Crystal, System, Theory, Shortest Bi-Bi distance in the cluster [Å], Shortest distance to a surface Ru atom [Å], Q_Bader of the cluster [e], sum of the Hirshfeld spin moments of the cluster atoms [Bohr magnetons], "E_adh (vs. isolated cluster at its as-adsorbed geometry, positive if bound) [eV]"
a 2-atom Bi cluster on bare RuAl(110), lowest flat-lying form, PBEsol, 3.47, 2.69, 0.11, 0.0, 7.12